AuAg₂In [I-4m2] by DFT-PBEsol => bulk resistivity at room temperature 6 μΩ-cm
TiWAl [Cmcm], constrained to the VWAl lattice by DFT-r2SCAN => bulk resistivity at room temperature 33 μΩ-cm
CoCuIn3 [P3m1], +2% biaxial strain in the (11-20) plane by DFT-r2SCAN => bulk resistivity at room temperature 12 μΩ-cm
MgPt₆Sn [P4/mmm] by DFT-r2SCAN => bulk resistivity at room temperature 28 μΩ-cm
CoIr2Si6 [P-3m1] by DFT-r2SCAN => bulk resistivity at room temperature 24 μΩ-cm
TaCoSi [Cmcm] by DFT-PBEsol => bulk resistivity at room temperature 26 μΩ-cm
Ta4WRu [P4/mmm] by DFT-r2SCAN => bulk resistivity at room temperature 11 μΩ-cm
Hf₂SnN [P6₃/mmc], constrained to the Ti₂SnN lattice by DFT-PBEsol => bulk resistivity at room temperature 10 μΩ-cm
CuTe₂ [Pnnm] by DFT-PBEsol => bulk resistivity at room temperature 34 μΩ-cm
Mg₂Cu₃Zn₃ [Amm2] by DFT-r2SCAN => bulk resistivity at room temperature 7 μΩ-cm
Ta₃Pd [Cmmm] by DFT-PBEsol => bulk resistivity at room temperature 21 μΩ-cm
H-phase Ti₂AlC by DFT-PBEsol => bulk resistivity at room temperature 11 μΩ-cm; vs experiment: resistivity 22.6 μΩ cm (298 K, electrical conductivity)
Ti3Mo3IrCu [R3] by DFT-r2SCAN => bulk resistivity at room temperature 92 μΩ-cm
Ir₅InAl₄ [P4/mmm] by DFT-r2SCAN => bulk resistivity at room temperature 7 μΩ-cm
HfTi₃CN₃ [Pm-3m] by DFT-r2SCAN => bulk resistivity at room temperature 18 μΩ-cm
Ti₂Ru₃IrAl₂ [I-4m2] by DFT-r2SCAN => bulk resistivity at room temperature 16 μΩ-cm